Computed values

1. Ca$_3$Na$_2$Si$_3$O$_{10}$ (#15): r2SCAN elastic tensor component C$_{46}$ 8.6 GPa